Ca on Al's site next to Ca on Al's site in wurtzite AlN in P63mc (charge +1, spin 3/2, about C1 symmetry, nucleus: Al with 4 N at 1.86 to 1.90 Å, 3.92 Å from the atom with the most spin) was studied in r²SCAN on HSE06 geometries (remark: the ground state is unsure; the isotropic part lacks core polarization), where its isotropic ²⁷Al HFCC equals -8.81 MHz and its b(²⁷Al) = (A_∥ − A_iso)/2 equals 0.18 MHz.
antipolar o-Hf0.25Zr0.75O2 (Pbca) with 12.5% Y cation substitution compensated by 3.12% vacancies on the O sublattice (σ = 0, single SQS configuration, Zr21Hf7Y4O62) was studied in r2SCAN (remark: not checked against measurements; a more distorted form of the stress-free polar phase is lower), where its relative energy with respect to the ferroelectric Pca2_1 phase equals -19.3 meV per formula unit.